Calculated properties

low-density amorphous SiO$_{2}$, one NH3 molecule, diffusion bottleneck of a single cell, in an Si9O9 ring, centered 2.8 Å from the closest atom of the guest-free glass, closest contact d(H–O) = 2.33 Å / r2SCAN+rVV10 (remark: not checked against measurements; the glass is a bond-switching model; one of the path's saddles is unconfirmed, so the barrier may be too low; a lower path may be missing; the top is approximate, as no saddle converged) / percolation barrier for permeation through the glass, measured from the free gas -0.23 eV / activation energy for diffusion, from the most stable site to the top of the easiest path through the glass 0.50 eV / zero-point energy correction to the permeation barrier 0.06 eV